r2SCAN on HSE06 geometries run on hexagonal lanthanum oxide (No. 164), Ge_La center, charge -2, spin 1/2, about C1 symmetry, nucleus: La with 7 O at 2.34 to 2.88 Å and 1 Ge at 3.25 Å, 3.25 Å from the atom with the most spin (remark: this charge is never the stable one; the isotropic part lacks core polarization) finished: ¹³⁹La Fermi contact hyperfine coupling = -10.5 MHz, ¹³⁹La dipolar hyperfine term A_dip (A∥ = A_iso + 2A_dip) = 1.02 MHz